Simulation summary

formula, symmetry, theory, result
Mg3MoO6, R-3, r²SCAN, volume 10.8 Å³/atom
La3Mn4Sn4, Immm, r²SCAN, formation energy -0.56 eV/atom